First-principles data

A surface Ru atom (bonded to 6 Al and 4 Ru, and to Ti of the adsorbate; 0.1 Å below the adsorbate-free surface's top heavy atom) beside intact adsorbed TiBr4 on bare RuAl (110) substrate (surface coverage 1.00 nm⁻²) was studied in PBEsol ΔSCF on r2SCAN+rVV10 geometries (remark: its lab check passed, but had no case like this; partly dissociated, with a bond stretched by over 18%; at best metastable, as a reacted form is lower), where its Ru 3d5/2 chemical shift referenced to the substrate's own Ru 3d5/2 line equals 0.46 eV.